Computed values

crystal	system	theory	remark	ΔEf [NH3(g)/H2(g) reference] [eV]	weakening of adsorption relative to the clean surface (positive if weaker) [eV]
NH2NH on NH-precovered Ru(0001) (5.9 NH/nm²)	1.02 nm² cell	RPBE//rev-vdW-DF2	the same calculation in rev-vdW-DF2 missed its lab check on clean surfaces	1.76	0.68